Calculated properties

r²SCAN+SOC run on orthorhombic AgZnGa₂ (Cmcm) finished: calculated bandgap energy = 0.00 eV
DFT-HSE06 run on tetragonal Sb₂Al₂NAs₃ (P4̄m2) (remark: doubtful: it includes the strain energy of another functional's geometry) finished: E_f = 0.12 eV per atom